DFT results

At the HSE06 hybrid DFT level, Nb3W3PtAl [R3] (remark: doubtful: it includes the strain energy of another functional's geometry) shows a ΔE_mix vs. Pm-3 W6PtAl and Pm-3 Nb6PtAl of 42.90 meV atom⁻¹.
According to DFT (PBEsol), the (101) surface of NbV4Pt5 [P4/mmm] (10.7 Å film) has a DOS within ~0.2 eV of EF of 1.190 states/eV per atom.
At the r2SCAN meta-GGA level, a substitutional germanium impurity at the aluminum site (Ge_Al) (next to 6 Al and 6 Rh) in Rh2Al5 [P6_3/mmc] (on 1 of 20 sublattice sites) shows a ΔE_sub of 1.75 eV.
At the DFT-LDA level, HfAuAl (11-20) [P6_3/mmc] (t_film = 4.4 Å) (remark: doubtful: it includes the strain energy of another functional's geometry) shows a specific surface energy of 1.96 J m-2.
According to r2SCAN+SOC, a substitutional tin impurity at the titanium site (Sn_Ti) in cubic titanium trialuminide (on 1 of 8 sublattice sites) has a ΔE_sub of 3.59 eV.
At the DFT (PBEsol) level, MgZr2N3 (001) [Pnma] (t_film = 4.8 Å) shows a DOS within ~0.2 eV of EF of 0.329 states/eV per atom.
According to r2SCAN meta-GGA, a neutral carbon monovacancy (V_C) (site 2 of 3) in Ta5Ti3C8 [C2/m] (32-atom simulation cell) has a DOS within ~0.4 eV of EF of 0.291 states/eV per atom.
At the SevenNet-l3i5+D3(BJ) (machine-learned potential) level, the (111) surface of vacancy-ordered double perovskite Rb2ZrCl6 [Fm-3m] (11.7 Å film) shows a specific surface energy of 0.15 J m-2.
At the optB88-vdW level, Bi substituting for Sn (site 2 of 3) in La2Pt3AgSn4 [P-4m2] (1 in 16) (remark: doubtful: it includes the strain energy of another functional's geometry) shows a ΔE_sub of 0.81 eV.
According to PBEsol+D3, Ca6Si2SO [C2/m] has a me* of 0.21 m0.
According to DFT (PBEsol), a neutral iridium monovacancy (V_Ir) (next to 8 Ir and 4 Ni) in RuIr6Ni [P4/mmm] (32-atom simulation cell, with respect to the elemental phases) (remark: doubtful) has an energy of formation of 2.51 eV.
At the HSE06 hybrid DFT level, B substituting for Si in Bi4Si3O12 [I-43d] (1 in 6) shows a ΔE_sub of 4.71 eV.